## SnS2 (tin(IV) sulfide), freestanding sheet, under an in-plane biaxial strain of +3%
PET-OMat-S (machine-learned potential) results
ΔE vs. the undeformed cell: 17.43 meV atom⁻¹
mean in-plane 2D stress (positive = tensile): 2.189 N/m

## monoclinic Mo1 O5 Zr1 (Pm, no. 6), -0.5% (010) biaxial strain
CHGNet 0.3.0+D3(BJ) (machine-learned potential) results
ΔE vs. the undeformed cell: 0.465 meV atom⁻¹
mean biaxial stress (tension positive): -1.003 GPa

## Ge3Si (R3m), +2.4% biaxial strain in the (11-20) plane, other dimensions held
PBE results
ΔE vs. the undeformed cell: 13.17 meV atom⁻¹
mean biaxial stress (tension positive): 3.605 GPa

## rhombohedral Ge5 Si4 Sn1 (R3m, no. 160), -1% (0001) biaxial strain
PBE results
ΔE vs. the undeformed cell: 2.385 meV atom⁻¹
mean biaxial stress (tension positive): -1.505 GPa

## Na2SiO3 (Cmc21), -1.2% biaxial strain in the (010) plane
PET-MAD-S 1.6 (machine-learned potential) results
ΔE vs. the undeformed cell: 1.392 meV atom⁻¹
mean biaxial stress (tension positive): -1.486 GPa

## tetragonal Cd2 Cu1 Ga1 S4 (I-42m, no. 121), -2.4% (100) biaxial strain
PBE results
ΔE vs. the undeformed cell: 5.668 meV atom⁻¹
mean biaxial stress (tension positive): -1.708 GPa

## tetragonal Ge2 Si4 W3 (I4/mmm, no. 139), +0.75% (001) biaxial strain
PET-OMAD-S (machine-learned potential) results
ΔE vs. the undeformed cell: 2.156 meV atom⁻¹
mean biaxial stress (tension positive): 3.276 GPa

## monoclinic B2 Co1 Mn1 Pt2 (Cm, no. 8), +3.6% (001) biaxial strain
SevenNet-l3i5 (machine-learned potential) results
ΔE vs. the undeformed cell: 25.44 meV atom⁻¹
mean biaxial stress (tension positive): 9.346 GPa

## In6 S5 Te1, freestanding sheet, uniaxial strain εxx = -0.75%, x ∥ shortest lattice vector
SevenNet-0 (machine-learned potential) results
ΔE vs. the undeformed cell: 0.218 meV atom⁻¹
uniaxial stress as force per unit width (positive for tension): -0.275 N/m

## trigonal Ba1 Ga2 H2 (P-3m1, no. 164), +3% uniaxial strain parallel to [0001]
PET-MAD-S 1.6 (machine-learned potential) results
ΔE vs. the undeformed cell: 2.953 meV atom⁻¹
uniaxial stress (tension positive): 1.797 GPa

## rutile TiO2 (P42/mnm), +2.4% biaxial strain in the (001) plane, other dimensions held
PBEsol results
ΔE vs. the undeformed cell: 15.26 meV atom⁻¹
mean biaxial stress (tension positive): 9.671 GPa

## tetragonal F5 Li3 Na2 (I4/mmm, no. 139), -1.5% (001) biaxial strain
PBE results
ΔE vs. the undeformed cell: 1.404 meV atom⁻¹
mean biaxial stress (tension positive): -1.763 GPa

## In5AlAs6 (Cm), -1.5% uniaxial strain along [100]
PET-OMat-S (machine-learned potential) results
ΔE vs. the undeformed cell: 1.453 meV atom⁻¹
uniaxial stress (tension positive): -1.132 GPa

## trigonal Cd1 S3 Se3 Zn5 (P3m1, no. 156), +0.75% shear, axes [1-100] and [11-20]
Stillinger-Weber (force field) results
ΔE vs. the undeformed cell: 0.141 meV atom⁻¹
shearing stress: 0.280 GPa

## tetragonal Nb2 Ru5 Ta2 Ti1 (P4/mmm, no. 123), +3% (001) biaxial strain
PET-MAD-S 1.6 (machine-learned potential) results
ΔE vs. the undeformed cell: 13.32 meV atom⁻¹
mean biaxial stress (tension positive): 4.834 GPa

## Hf1 S1 Se5 Sn2, freestanding sheet, +1% uniaxial strain along the shortest lattice vector, other dimensions fixed
PBE results
ΔE vs. the undeformed cell: 0.800 meV atom⁻¹
uniaxial stress as force per unit width (positive for tension): 0.628 N/m

## cubic Hf1 Si1 V2 (Fm-3m, no. 225), +3% [001] uniaxial strain, lateral dimensions fixed
MACE-MPA-0 (machine-learned potential) results
ΔE vs. the undeformed cell: 6.484 meV atom⁻¹
uniaxial stress (tension positive): 4.360 GPa

## SnSiGe2 (I-42d), -2% biaxial strain in the (001) plane
PBEsol results
ΔE vs. the undeformed cell: 7.599 meV atom⁻¹
mean biaxial stress (tension positive): -2.470 GPa

## trigonal Hg1 Mg1 S3 Zn1 (P3m1, no. 156), (0001) biaxial strain, ε∥ = -2.4%, ε⊥ = 0
LDA results
ΔE vs. the undeformed cell: 12.88 meV atom⁻¹
mean biaxial stress (tension positive): -3.948 GPa

## orthorhombic Ni1 Pt1 W1 (Imm2, no. 44), +1.2% shear, axes [001] and [100]
SevenNet-0 (machine-learned potential) results
ΔE vs. the undeformed cell: 0.141 meV atom⁻¹
shearing stress: 0.281 GPa

## rhombohedral Ge1 Sn3 Te4 (R3m, no. 160), -2.4% uniaxial strain parallel to [11-20]
PBEsol results
ΔE vs. the undeformed cell: 2.869 meV atom⁻¹
uniaxial stress (tension positive): -1.231 GPa

## orthorhombic P1 Sb1 Zn3 (Pmm2, no. 25), +2.4% (001) biaxial strain
LDA results
remark: doubtful
ΔE vs. the undeformed cell: 6.872 meV atom⁻¹

## trigonal Au2 Cu1 Ge3 (P-3m1, no. 164), +0.75% (0001) biaxial strain
MACE-MPA-0 (machine-learned potential) results
ΔE vs. the undeformed cell: 0.778 meV atom⁻¹
mean biaxial stress (tension positive): 0.883 GPa

## TiMoC (P3m1), +2.4% biaxial strain in the (10-10) plane
PET-OMat-S (machine-learned potential) results
remark: doubtful: the cells may differ in a second way, such as a distortion that only some of them made, so their differences needn't come from the stated change
ΔE vs. the undeformed cell: 15.26 meV atom⁻¹
mean biaxial stress (tension positive): 8.315 GPa